* CaMg2Hf9N3 (space group P-3m1): LAK (remark: doubtful: it includes the strain energy of another functional's geometry) formation energy referenced to the Pm-3m phases of MgHf₃N and CaHf₃N 14.60 meV/atom